hexagonal Cs2AgAuSe2 (P-6m2)
functional: WC
remark: without LO-TO splitting
maximum zone-center phonon frequency (no LO-TO splitting): 161 cm⁻¹

V4Pd (Fmmm)
functional: HSE06
remark: without LO-TO splitting
maximum zone-center phonon frequency (no LO-TO splitting): 294 cm⁻¹

orthorhombic indium monobromide (Cmcm), -4.5% biaxial strain parallel to (010)
functional: LDA
remark: without LO-TO splitting
maximum zone-center phonon frequency (no LO-TO splitting): 103 cm⁻¹

rhombohedral V2Mn3CoPb2 (R3m)
functional: PBEsol
remark: without LO-TO splitting
maximum zone-center phonon frequency (no LO-TO splitting): 277 cm⁻¹

triclinic C6H5IN2 (P-1)
functional: r²SCAN+D4
remark: without LO-TO splitting
maximum zone-center phonon frequency (no LO-TO splitting): 3222 cm⁻¹

tetragonal BaLi4Y4 (I4/mmm)
functional: r2SCAN
remark: without LO-TO splitting
maximum zone-center phonon frequency (no LO-TO splitting): 299 cm⁻¹

Ge5SSe3Te (R3m)
functional: SevenNet-l3i5 (machine-learned potential)
remark: doubtful: it relaxed to a cell whose proportions differ from the given one's by over 8%; without LO-TO splitting
maximum zone-center phonon frequency (no LO-TO splitting): 249 cm⁻¹

PtNi3Ge2 (P-6m2)
functional: PET-OMat-S (machine-learned potential)
remark: without LO-TO splitting
maximum zone-center phonon frequency (no LO-TO splitting): 277 cm⁻¹